Computed values

Task: estimate the HSE06-D3(BJ)//r2SCAN+rVV10 result for the etch step (*O)2SiF2 + HF(g) + HF(g) → (*O)SiF3 + *OH + HF(g) (HF breaking the Si-O back bond, with a second HF as the proton's relay; once the site has reacted with 1 HF) on amorphous SiO2 with 4.1 OH per nm² (at a site where one Si atom starts bonded to F at 1.57, F at 1.57, O at 1.61, O at 1.61 Å, 1.45 nm² cell) (remark: not checked against measurements; one patch of a glass that a learned potential made; one site of one small amorphous model; the surface is metastable, as it has a lower form).
Answer: coadsorption energy of the two molecules before reaction (negative = bound) -1.17 eV, reaction energy from the separated reactants to the separated products -0.50 eV, ΔE_rxn (separated reactants → separated products, most favourable site found) -0.56 eV, ΔE_rxn (separated reactants → adsorbed products, before desorption) -0.82 eV and desorption energy of the gaseous reaction product 0.32 eV

Q: What does RPBE//r2SCAN+rVV10 give for the etch step (*Si)2(*SiH)SiF + HF(g) + H2O(g) → (*Si)2SiF2 + *SiH2 + H2O(g) (HF breaking the Si-Si dimer bond, with H2O as the proton's relay; doped with As; As in place of a subsurface Si, two bonds from the site) on H-terminated Si(100)-(2×1) (one H per dimer atom) (in-plane cell area of 1.18 nm²) (remark: not checked against measurements; a state is metallic, and so sensitive to the k-mesh)?
A: The coadsorption energy E_coads of both reactant molecules (negative = bound) is -0.32 eV.

Task: estimate the r2SCAN+rVV10 result for the etch step (*N)2(*NH)SiCl + HF(g) + HF(g) → (*N)2(*NH)SiF + HCl(g) + HF(g) (HF replacing Cl, with a second HF as the proton's relay) on β-Si3N4(0001) at surface densities of 6.0 Cl nm⁻² and 6.0 NH nm⁻² (in-plane cell area of 1.50 nm²) (remark: not checked against measurements).
Answer: coadsorption energy E_coads of both reactant molecules (negative = bound) -0.61 eV, reaction energy from separated reactants to separated products -0.63 eV, ΔE (separated reactants → adsorbed products) -1.13 eV and energy change on desorption of both gaseous product molecules 0.50 eV